When the etch step (*Ge)(*GeH)(*Si)Si(OH) + HCl(g) → (*GeH)(*Si)SiCl(OH) + *GeH (HCl breaking the Si-Ge back bond) on Si0.5Ge0.5(100), with OH on each dimer's Si and H on its Ge, on alternate sides of the row (at the Si that starts bonded to O at 1.66, Si at 2.36, Ge at 2.39 and Ge at 2.47 Å, whose 2.39 Å bond breaks, 1.22 nm² cell) is calculated with r2SCAN+rVV10 (remark: one random arrangement of the alloy), the length of the new Si-Cl bond in the product is 2.09 Å and the length of the new Ge-H bond in the product is 1.54 Å. We ran B3LYP-D4/C-PCM on the second transition state in the aqueous cleavage of the Si-O bond of Si(CH2CH2CF3)(OH)2-OSiH3 (a cluster model of a low-k film or a silane's monolayer) by OH⁻ (3 further explicit waters, etchant at 1 mol/L, associative path; at this point: Si-O breaks) and found that its Si-O distance (bond to the leaving group) is 2.261 Å and its magnitude of the imaginary frequency is 168 cm-1.